Cu$_{2}$ZnPbSe$_{4}$ (#121) / r²SCAN (remark: without LO-TO splitting) / highest-frequency Γ mode without LO–TO splitting: 219 cm-1
BiSbO$_{3}$ (#33), -1.5% uniaxial strain along [100] / SevenNet-0 (machine-learned potential) / volume: 18.3 A^3/atom
GaAlB$_{2}$N$_{4}$ (#38), -2.25% biaxial strain in the (001) plane / rMGGAC / computed minimum direct energy gap: 4.098 eV
AlB$_{2}$N$_{2}$P (#119), +1.5% uniaxial strain along [110] / PBEsol / lowest Γ-point phonon frequency excluding acoustic modes (imaginary reported as negative): 275.7 cm-1 / mean κ$_{lat}$ (T = 300 K): 53.48 W m-1 K-1 / κ$_{L}$ (⊥ c, 300 K): 59.77 W m-1 K-1 / directionally averaged lattice thermal conductivity at 300 K without isotope scattering: 54.84 W m-1 K-1
SrCuZn$_{2}$Sn (#44) / PBEsol / volume: 20.4 A^3/atom
ordered Sc$_{0.5}$Al$_{0.5}$N (#156), +2% biaxial strain in the (11-20) plane / PET-MAD-S 1.6 (machine-learned potential) / ΔE vs. the undeformed cell: 8.688 meV atom⁻¹ / mean in-plane stress (negative in compression): 5.639 GPa
La$_{3}$Sb$_{2}$Se (#164) / SCAN / D(E) averaged from about 0.2 eV below to about 0.2 eV above E$_{F}$: 0.351 states/eV per atom
RbSrSb (#129) / WC / electron band mass: 0.21 mₑ